Within HISS, copper gallium oxide (CuGaO₂) (No. 122) (remark: doubtful: it includes the strain energy of another functional's geometry) is found to have an energy per atom referenced to the P63/mmc structure of 115.7 meV atom⁻¹.

Within AM05, AuSn (Cmcm) (remark: doubtful: it includes the strain energy of another functional's geometry) is found to have an energy per atom referenced to the P63/mmc structure of 33.83 meV atom⁻¹.

Within PET-OMat-S (machine-learned potential), IrRu₃ (No. 25) is found to have an energy per atom referenced to the P63/mmc structure of 8.85 meV atom⁻¹.

Within HSE, MgHf2C (R-3m) (remark: doubtful: it includes the strain energy of another functional's geometry) is found to have an energy per atom referenced to the P63/mmc structure of -15.85 meV atom⁻¹.

Within PET-OMAD-S (machine-learned potential), Ru₃Mo (No. 25) is found to have an energy per atom referenced to the P63/mmc structure of 42.59 meV atom⁻¹.

Sc₂TeSe (No. 160) was studied in RPA@r²SCAN, where its energy per atom referenced to the P63/mmc structure equals 39.14 meV atom⁻¹.

cubic boron nitride was studied in vdW-DF-cx (remark: doubtful: it includes the strain energy of another functional's geometry), where its energy per atom referenced to the P63/mmc structure equals -43.31 meV atom⁻¹.

Within LDA, γ-gallium(II) selenide (remark: doubtful: it includes the strain energy of another functional's geometry) is found to have an energy per atom referenced to the P63/mmc structure of -0.49 meV atom⁻¹.

Within PET-OMat-S (machine-learned potential), lanthanum trialuminide (LaAl₃) (No. 166) is found to have an energy per atom referenced to the P63/mmc structure of 50.79 meV atom⁻¹.

Within PET-OMat-S (machine-learned potential), AlTi₂N (No. 160) is found to have an energy per atom referenced to the P63/mmc structure of 21.50 meV atom⁻¹.

Within r²SCAN, magnesium cyanamide (MgCN₂) (No. 166) is found to have an energy per atom referenced to the P63/mmc structure of -0.76 meV atom⁻¹.

delafossite silver aluminum oxide (No. 166) was studied in PET-MAD-S 1.6 (machine-learned potential), where its energy per atom referenced to the P63/mmc structure equals -0.50 meV atom⁻¹.

Ru₃W (No. 25) was studied in LDA (remark: doubtful: it includes the strain energy of another functional's geometry), where its energy per atom referenced to the P63/mmc structure equals 39.35 meV atom⁻¹.

Within HSE, zirconium monoarsenide (ZrAs) (No. 160) (remark: doubtful: it includes the strain energy of another functional's geometry) is found to have an energy per atom referenced to the P63/mmc structure of 37.77 meV atom⁻¹.

GaHf₂C (No. 166) was studied in HSE (remark: doubtful: it includes the strain energy of another functional's geometry), where its energy per atom referenced to the P63/mmc structure equals 28.01 meV atom⁻¹.

Within HSE, VIr3 (Pm-3m) (remark: doubtful: it includes the strain energy of another functional's geometry) is found to have an energy per atom referenced to the P63/mmc structure of 16.76 meV atom⁻¹.